Simulation summary

trigonal CrMo₂VN₄ (P3m1), (11-20) surface plane, 5.5 Å film / HSE06 / vacuum work function 4.13 eV
tetragonal La₂Mg₃Ba (P4/mmm) / PET-MAD-S 1.6 (machine-learned potential) (remark: without LO-TO splitting) / highest phonon wavenumber at q = 0 (without LO–TO splitting) 195 cm⁻¹
MnSi₂, (001) slab, about 15 Å thick / HSEsol / magnetic moment 0.58 μB per atom
monoclinic AlB₂P₂As (C2) / PBEsol / vL (polycrystal) 8.285 km s⁻¹ / transverse acoustic velocity vT in polycrystalline form 5.014 km s⁻¹ / Debye temperature ΘD from the average sound velocity 672.4 K
SrBiO2Cl (P21/m), (010) surface, 6.3 Å film / r2SCAN+D4 / VBM depth below vacuum 5.35 eV
Ga5SiP2As3Sb (Cm), far pair / r2SCAN / defect–defect interaction energy (negative if attractive) -0.207 eV
4Hb-TaSe₂ (P6₃/mmc), P-for-Se substitution (P_Se) (site 1 of 2), 1 in 24 / BEEF-vdW / N(E) within ~0.4 eV of EF 0.550 states/eV per atom
rhombohedral TlKCl₂ (R3m), (11-20) surface plane, 8.7 Å film / SevenNet-l3i5 (machine-learned potential) / surface energy σ 0.14 J m⁻²
rhombohedral In₄Y₃ (R-3), neutral missing Y atom (v_Y), 28-atom cell, Y-rich / HSE06 (remark: doubtful: it includes the strain energy of another functional's geometry) / E_f 1.29 eV
triclinic CsS₃ (P-1), (0 1 0) surface plane, 9.1 Å film / HSE06 / average distance from each atom to its closest neighbor 2.418 Å / extent of the slab's atomic coordinates along the surface normal 7.217 Å / smallest interatomic separation 2.017 Å
trigonal WNb₂Si₃C₆ (P3m1), neutral missing Si atom (v_Si) (site 1 of 3), 48-atom cell / HSEsol / N(E) within ~0.4 eV of EF 0.236 states/eV per atom
trigonal Cd₃STe₂ (P3m1), (11-20) surface plane, 11.1 Å film / r2SCAN+D3(BJ)-ATM / surface energy σ 0.33 J m⁻²
BaZnTiSe4 (P4/nbm), (100) surface, 4.1 Å film / r2SCAN+D3(BJ) / surface energy σ 0.34 J m⁻²
tetragonal Al₂Ag₂Co (I4mm), In-for-Al substitution (In_Al) (12-fold site), 1 in 10 / LDA / N(E) within ~0.4 eV of EF 0.548 states/eV per atom / spin polarisation in the vicinity of the Fermi level -8.75 % / total magnetization of the cell 1.9 μ_B / largest atomic spin magnetic moment 0.398 μ_B
AgYMg₂, (110) slab, about 7 Å thick, with Hg for the outermost Mg / r2SCAN / theoretical energy band gap 0.00 eV
LaPt4Zn (Cmmm), Al substituting for Zn, 1 in 6 / r2SCAN+SOC / N(E) within ~0.4 eV of EF 0.416 states/eV per atom